DFT results

Measurements on LiF (Fm-3m) at ambient pressure find a Young's modulus of 110 GPa and a C12 of 45 GPa (single crystal). Measurements on LiF (NaCl type, Fm-3m) at ambient pressure find a C11 of 113.97 GPa (single crystal, 298 K) and a C44 of 63.64 GPa (single crystal, 298 K, adiabatic). Measurements on LiF (cubic, Fm-3m) at ambient pressure find a shear modulus of 48 GPa (293 K, polycrystal average from single-crystal data). With PBEsol, we obtain for B1 lithium fluoride (at a pressure of 20 GPa) a GH of 90.38 GPa, a modulus of elasticity (Hill average) of 226.5 GPa, a second-order elastic constant C11 of 300.2 GPa, a second-order elastic constant C12 of 79.03 GPa and a second-order elastic constant C44 of 78.95 GPa.